Simulation summary

Calculations on pyrite-type MgTe₂ (Pa3̄) (+0.75% biaxial strain in the (111) plane) with HSE06@PBE yield a calculated band gap of 1.8 eV.
Calculations on LuGa2AlS6 (R3) (+3% biaxial strain in the (0001) plane) with HSE06@PBE yield a calculated band gap of 1.8 eV.
Calculations on Ge1 In2 O7 Si1 (Cm) (+1.6% uniaxial strain along [001]) with DFT-PBEsol yield a calculated band gap of 2.4 eV.
Calculations on ordered Sn₀.₁₂₅Si₀.₈₇₅ (Pm) (+1.5% biaxial strain in the (100) plane) with HSE03 yield a calculated band gap of 0.4 eV.
Calculations on ordered Hf₀.₇₅Zr₀.₂₅O₂ (Pmm2) (at 2 GPa) with HSE06@PBE yield a calculated band gap of 6.4 eV.
With DFT (LDA), we obtain for In4NPAs2 (R3m) (-3% uniaxial strain along [0001]) a calculated band gap of 0.0 eV.
With DFT-PBEsol, we obtain for ordered Sn₀.₅Ge₀.₅O₂ (Pmn2₁) (-1.6% biaxial strain in the (001) plane) a calculated band gap of 0.6 eV.
With DFT (LDA), we obtain for Cu3 Ni1 (Cmmm) (-1.2% biaxial strain in the (100) plane) a calculated band gap of 0.0 eV. As measured, unstrained Cu0.75Ni0.25 (alloy, Fm-3m) has a band gap of 0 eV (metallic, no gap).